In experiments on AlAs (P63/mmc), the bulk modulus is 73 GPa (NiAs type, high-pressure phase, extrapolated to zero pressure, EDXD).
Q: What does r2SCAN meta-GGA give for NiAs-type aluminium arsenide?
A: The B<sub>0</sub> is 94 GPa.

Q: What does MACE-MPA-0 (machine-learned potential) give for La<sub>2</sub>Fe<sub>2</sub>Al<sub>2</sub>C (C2/m) (remark: doubtful: it relaxed to a cell whose proportions differ from the given one's by over 8%)?
A: The B<sub>0</sub> is 69 GPa.

Q: What does DFT-LDA give for MoReIrGe (F-43m)?
A: The B<sub>0</sub> is 292 GPa.

Task: estimate the GGA-PBEsol result for BaHOI (P6<sub>3</sub>mc).
Answer: B<sub>0</sub> 29 GPa

Task: estimate the PET-OMAD-S+D3(BJ) (machine-learned potential) result for SnBr<sub>2</sub>I<sub>2</sub> (C2/c).
Answer: B<sub>0</sub> 11 GPa

Q: What does r2SCAN meta-GGA give for TiV2Mo (Fm-3m)?
A: The B<sub>0</sub> is 186 GPa.

Task: estimate the SevenNet-l3i5 (machine-learned potential) result for YTiBr6 (Fm-3m).
Answer: B<sub>0</sub> 31 GPa

Q: What does HSE06 hybrid DFT give for PtRhNiAl3 (P4mm)?
A: The B<sub>0</sub> is 195 GPa.